Computed values

DFT-PBEsol predicts that a single titanium atom on the (111) face of silver (unreacted adsorbed state) (remark: the same calculation in r2SCAN+rVV10 missed its lab check) has an energy gain on adsorption of an isolated atom, E(slab) + E(free atom) − E(adatom/slab) of 3.09 eV.
r2SCAN+rVV10 gives the reaction B(CH3)3(g) → B(CH3)2* + CH3* (dissociative adsorption) at two bonded surface atoms (bare C and bare C) on otherwise H-terminated diamond (110) surface (surface supercell of 1.07 nm²) an interatomic distance of the newly created B-C bond in the reaction product of 1.70 Å and a length of the newly formed C-C bond in the product of 1.58 Å.
harmonic transition-state theory on RPBE//rev-vdW-DF2 predicts that the reaction CH3* → CH2* + H* on Si-terminated C54-TiSi2(111) precovered with 10.3 CH3 per nm² (A = 1.36 nm²) (remark: the surface itself rearranges; the layer rearranges into a lower form than its reference; the layer has a lower arrangement that the search missed; counts from the reactant's rearranged layer; may include a further rebuilding of the surface) has a log₁₀ of the forward rate constant k_f (s⁻¹) at 200 °C of 4.1, a log₁₀ of the forward rate constant k_f (s⁻¹) at 300 °C of 5.7 and a log₁₀ of the forward rate constant k_f (s⁻¹) at 400 °C of 6.8.
HSE06 on r2SCAN geometries predicts that an O atom (bonded to 1 Ga and 3 Zn; 3.30 Å from the defect) at an O vacancy holding one H (charge -1; as H on metal; the missing O was bonded to 1 In, 2 Ga and 1 Zn; nearest metals Zn at 1.6 Å, Ga at 2.0 Å, Ga at 2.1 Å, In at 2.5 Å and Ga at 2.9 Å) in In-Ga-Zn oxide (amorphous, 2:3:1 metal atomic ratio) (remark: such values missed their lab check; a learned potential made the glass; it may ionize in a larger cell; metals trap two of the electrons, and in HSE06 such forms are almost never as stable as charge +1) has a C_Q(¹⁷O) of -2.98 MHz.
B3LYP-D4/C-PCM gives the aqueous oxidation of the Ge-Si bond of GeH2F-SiH3 (a cluster model of SiGe) by HO2⁻ (3 further explicit waters, etchant at 1 mol/L, multistep oxidation) (remark: this method missed its lab check; counts from a minimum that may not be reached; ωB97M-V's barriers for Ge and SiGe are far above those from measured etch rates) a free energy rise between the two structures that determine the ωB97M-V barrier (25 °C) of 38.6 kJ mol⁻¹.
HSE06 on r2SCAN geometries gives a Ga atom (bonded to 4 O at 1.86 to 1.87 Å) in amorphous Ga-Zn oxide (Ga:Zn = 1:2) (defect-free, quenched sample 3) (remark: such values missed their lab check; a learned potential made the glass; the sign means little, as η is near 1) a ⁷¹Ga quadrupole coupling C_Q (eQV_zz/h) of -11.0 MHz.
B3LYP-D4/C-PCM gives the second transition state in the aqueous cleavage of the Ge-O bond of Ge(OGeH3)2(OH)-OGeH3 (a cluster model of GeO2) by HCl (3 further explicit waters, etchant at 1 mol/L, its parts already together, associative path; at this point: Ge-O breaks) a Ge–O(leaving group) distance of 2.560 Å and an imag. freq. (abs. value) of 82 cm^-1.
rev-vdW-DF2 predicts that the reaction Ir(Me-amd)(CO)2* → Ir(CO)2* + Me-amd* on Ir(111) precovered with 7.4 Si per nm² (1.61 nm² cell, Me-amd: N,N'-dimethylacetamidinate) (remark: this method missed its lab check on clean surfaces' barriers; the barrier may be far too high, as the path may not begin at the reactant's lowest pose; the path may rise further; only an estimate, as no saddle converged) has an E_TS relative to the gas-phase reactant of -1.62 eV.
RPBE ΔSCF on r2SCAN+rVV10 geometries gives a surface Ru atom (bonded to 9 Ru, and to N and Zr of the adsorbate; 0.1 Å above the adsorbate-free surface's top heavy atom) beside intact adsorbed ZrCp(NMe2)3 on clean (0001) surface of ruthenium (surface concentration Γ = 0.99 nm⁻²) (remark: its lab check passed, but had no case like this; partly dissociated, with a bond stretched by over 18%) a binding energy of the Ru 3d5/2 photoemission line (zero at the Fermi level, calibrated using one measured line) of 279.80 eV and a Ru 3d5/2 core-level shift with respect to the substrate line of -0.19 eV.
rev-vdW-DF2 predicts that the reaction Mo(PhMe)2* → Mo(PhMe)* + PhMe* on Mo(110) precovered with 9.1 O per nm² (A = 1.75 nm²) (remark: this method missed its lab check on clean surfaces' barriers; the barrier may be too high, as the path starts above the reactants' lowest state; the path may rise further; any barrier to entering the layer is left out; only an estimate, as no saddle converged) has an E_TS relative to the gas-phase reactant of -0.03 eV.
r2SCAN+rVV10 predicts that the band of the rock of CH3 bonded to Si (mixed with the antisymmetric Si-C stretch of CH3 bonded to Si; Si-C stretch of CH3 bonded to Si; the 3rd highest in wavenumber of 3 such; 2 modes per cell) at the reacting site after the step O-H* + SiMe3(NMe2) → O-SiMe3* + HNMe2 on 4H-SiC(0001) passivated with one OH group per surface silicon (simulation cell of 1.0 nm²) (remark: not checked against measurements; an idealized termination; the product may have lower forms) has an IR intensity per cell with the field normal to the surface of 0.1 km/mol.
r2SCAN+rVV10 gives the reaction N-H* + ScCp3 → N-Sc(C5H5)2* + CpH (first ligand exchange) on β-Si3N4(0001) with 6.0 NH2 and 6.0 NH per nm² (1.50 nm² cell) a Δμ_⊥ per cell after the step vs. the surface before it (positive outward, any gas product removed) of -0.05 e Å.
ωB97M-V/SMD//B3LYP-D4 with 12 explicit outer waters plus a DLPNO-CCSD(T) correction found without them predicts that the formation of [B(C6H5O7)(OH)]⁻ from aqueous [B(C6H6O7)(OH)(H2O)] with release of H2O and H⁺ (ligand, in any protonation state: citrate) (remark: the same calculation in ωB97M-V/SMD missed its lab check; the method's mean absolute error on like measurements is 1.9 log units) has an acid ionization constant (pK_a) at 25 °C of 1.7.
HSE06 ΔSCF on r2SCAN+rVV10 geometries gives a Cl atom (bonded to Zn of the surface; accepting 2 H bonds from O) of reacted SiMe3Cl (split into C3H10OSi (with OH from the slab, with no bond to the surface) and Cl (on Zn)) on hydroxylated ZnO(10-10) surface of wurtzite with 3.0 terminal OH, 3.0 bridging OH and 3.0 H2O molecules per nm² (surface concentration Γ = 0.75 nm⁻²) (remark: not checked against measurements; other products may be lower) a core-level shift (CLS) of Cl 2p3/2 with respect to Cl bound to Si in the free chlorotrimethylsilane molecule of -1.85 eV.
r2SCAN+rVV10//rev-vdW-DF2 gives the reaction Al(CH3CH(CH2)CH3)2(Cp)* → Al(CH3CH(CH2)CH3)(Cp)* + CH3CH(CH2)CH3* on Al/Cu-terminated η2-CuAl(001) (axes b < c < a) (remark: this method puts whole depositions too far uphill; an adsorbate's ring lies on the surface, and has nearly left its metal) a reaction energy for separately adsorbed reactants and products of -0.16 eV.
DFT-r2SCAN gives Zn diffusion via vacancies in vanadium nitride (space group P-6m2) (on the V sublattice, in a pair with one V vacancy) (remark: this method missed its lab check; a structure wasn't relaxed in its final electronic state) an extrinsic diffusion activation energy (fixed vacancy concentration) of 2.00 eV.
DFT-HSE06 gives a regular Si-Si bond with added OH near the interface of nitrided SiO2 on Si(001) (1.2 Å into the Si from interface 1) (remark: one site in one model; its rebonding leaves an atom further out short of a bond; the defect moves or rebonds away from this site) a total spin magnetic moment (q = 0) of 1 Bohr magnetons and a Hirshfeld spin on the main spin-bearing atom, Si, q = 0 of 0.51 Bohr magnetons.
PBEsol (partly with r2SCAN force constants) + T-matrix and Boltzmann transport gives substitutional W on the Ge site (W_Ge) in tetragonal germanium dioxide (q = +1, 1 unpaired spin, defect density 1e20 cm⁻³, RTA at 300 K without phonon-carrier scattering) (remark: the same calculation in r2SCAN missed its lab check on dopants that give free carriers; the defect's scattering is probably a little low; leaves out scattering by the defect's spin or reorientation) a cut-off frequency below which phonon modes account for 50% of the lattice heat conduction of 3.9 THz and a phonon mean free path (MFP) at which cumulative κ reaches 50% of the total of 42 nm.
DFT-r2SCAN gives a free-standing (100) slab, 0.72 nm thick, of nickel monoaluminide (space group Pm-3m) (atomic layers: 5, termination: Al on both faces) (remark: not checked against measurements; magnetic here, unlike the bulk, perhaps spuriously) an energy ΔE above the bulk crystal at T = 0 K with Al metal as the reservoir for atoms in excess of stoichiometry of 0.307 eV per atom.
harmonic transition-state theory on RPBE//rev-vdW-DF2 predicts that the reaction AlI3* → AlI2* + I* on Al-terminated θ-CuAl2(001) precovered with 3.8 (Cp) per nm² (A = 1.83 nm²) (remark: the search may have missed a lower arrangement of the layer; no saddle, and the path may rise further; may be too fast, as any rise to the separated fragments isn't counted) has a log10(reaction probability per collision from the gas) at 300 °C, site blocking by the layer ignored of -23.9.
DFT-r2SCAN predicts that Ag at the coincidence interface of Ru(0001) with N-terminated WC-type TaN(0001) (one solute atom per 1.01 nm², matched at 16:13 surface cells, rotated by 13.9°, TaN strained by 2.2% and 2.2%) (remark: this method missed its lab check; an idealized interface, with no sites tried inside the TaN; the fracture surfaces are metastable) has an effect of solute on work of separation, per solute atom, Rice-Wang (positive = cohesion-enhancing, negative = embrittling), TaN-side fracture surface carrying the solute of -0.33 eV and a solute effect on work of separation, ΔW_sep per unit area, solute on the TaN cleavage surface of -0.05 J/m^2.
DFT-r2SCAN predicts that a Si dangling bond (backed by three Si) with added OH near the interface of Si2N2O on Si(001) (1.0 Å into the Si from interface 2) (remark: one site in one model; shallow levels aren't counted; a lower structure may be missing; its depth differs with its charge) has a defect charge stable across the Si bandgap of 0.00 e.
HSE06 on r2SCAN geometries gives an In atom (bonded to 6 O; 2.82 Å from the defect) at interstitial H (charge +1; as a hydroxyl; nearest metals In at 2.6 Å, In at 2.7 Å, In at 2.8 Å, In at 2.9 Å and In at 3.0 Å) in amorphous In-Zn oxide (In:Zn = 2:1) (remark: such values missed their lab check, which had only other elements; a learned potential made the glass; the sign means little, as η is near 1) a ¹¹⁵In quadrupole coupling C_Q (eQV_zz/h) of -114 MHz.
DFT-HSE06 gives the Si–Si complex (Si_Al–Si_Al) in theta-alumina (space group C2/m) (charge -1, spin 1/2, on the Al site with 4 O at a mean 1.77 Å and the Al site with 6 O at a mean 1.93 Å, about Cs symmetry, nucleus: Si with 3 O at 1.62 to 1.66 Å and 1 Si at 2.23 Å, part of the defect, 2.23 Å from the atom with the most spin) (remark: this charge is never the stable one; the isotropic part lacks core polarization) an isotropic hyperfine interaction with the ²⁹Si nucleus of -185 MHz and a b(²⁹Si) (A∥ = a + 2b) of -8.16 MHz.
r2SCAN+rVV10 predicts that FE Hf0.5Zr0.5O2(111) (Pca2_1) between (111)-oriented rhodium plates with no voltage across them (6 cation planes thick, ordered alloy, fcc Rh strained to fit the film, abrupt single-domain model, polarization counted from cubic fluorite, with 1/2 H added for each outermost cation at its top interface, polarized toward the top interface) (remark: not checked against measurements) has a polarisation along the film normal at mid-thickness as a proportion of its bulk value of 106 %.
PBEsol on HSE06 geometries gives Ga on Zr's site in monoclinic ZrO2 (space group P21/c) (charge 0, spin 1/2, about C1 symmetry, nucleus: Ga with 6 O at 1.91 to 2.16 Å, part of the defect, 2.16 Å from the atom with the most spin) (remark: a lower, rearranged state exists) a ⁶⁹Ga quadrupolar coupling constant C_Q of 20.1 MHz and a site spin magnetisation (Voronoi-cell integration) of -0.006 electrons.
HSE06 ΔSCF predicts that an O atom (bonded to 2 Si at 1.61 Å with an angle of 135°; 3.5 Å from the defect's centre; 2.2 Å into the amorphous SiO2 from the interface) at a Ge dangling bond (backed by two Ge and one Si) with added F (charge 0; 0.2 Å into the amorphous SiO2 from the interface) in a stack of SiO2 on strain-relaxed Si0.25Ge0.75(001) (remark: atoms' shifts narrowly missed their lab check; one small model of the interface; the alloy is an ordered stand-in) has a ΔBE(O 1s) vs. the interior mean of defect-free amorphous SiO2 of -0.57 eV.
r2SCAN+rVV10 with HSE06 band edges gives Nb on Bi's site in BiSbTe3 (space group P2/m) (an ordered alloy) (remark: an unsure finite-size correction; spin-orbit coupling matters here, and is left out; less sure for a partly filled d or f shell; a charge may not be stable; this method missed its lab check) a (1+/2+) level relative to the valence band maximum of 0.20 eV, a (1+/2+) level's depth below the conduction band minimum of 0.40 eV, a (0/1+) level relative to the valence band maximum of 0.33 eV, a (0/1+) level's depth below the conduction band minimum of 0.28 eV, a (1-/0) level relative to the valence band maximum of 0.51 eV and a (1-/0) level's depth below the conduction band minimum of 0.10 eV.
RPBE on r2SCAN geometries gives an extra V atom in amorphous Ni50Zr50 (relaxed from the largest voids, mean over sites) (remark: not checked against measurements; a learned potential made the glass) an incorporation energy with respect to bulk V of 0.62 eV and a transition-state solution energy for the easiest hop, relative to bulk vanadium of 1.44 eV.
DFT-HSE06 predicts that a Ga dangling bond back-bonded to three N atoms near the Si3N4/GaN(1-100) interface (in the GaN, 0.6 Å away from interface 1) (remark: one site in one model; one charge is only metastable; this method failed its lab check on Si and SiC; includes rebonding) has a defect transition level above the valence band of GaN for charge -1 → 0, without lattice relaxation after the transition of 2.32 eV, a Franck-Condon shift in the final state of the -1 → 0 charge transition of 1.27 eV and a ΔQ (0/-1) of 3.6 amu^½ Å.
rev-vdW-DF2 predicts that the dissociation of adsorbed CH3OH to adsorbed CH2OH and H on Rh(211) with 1.7 preadsorbed acetylacetonate ligands per nm² (1.78 nm² cell, acac: acetylacetonate) (remark: this method missed its lab check on clean surfaces' barriers; the barrier may be too high, as the path starts above the reactants' lowest state; any barrier to entering the layer is left out) has an E_TS relative to the gas-phase reactant of -0.32 eV.
harmonic transition-state theory on rev-vdW-DF2 predicts that the dissociation of adsorbed Si2Cl6 into adsorbed SiCl2SiCl3 and adsorbed Cl on the Si-terminated (011) surface of IrSi (b < a < c setting) precovered with 10.2 P per nm² (A = 1.57 nm²) (remark: this method missed its lab check on clean surfaces' barriers; the surface itself rearranges; the layer rearranges into a higher form than its reference, and a lower one may exist; an adsorbed state may be short-lived; the saddle has no imaginary mode on a rigid slab; DFT didn't follow the whole path) has a common logarithm of the rate constant of the back reaction in s⁻¹ per site, at 300 °C and unit coverages of 8.9.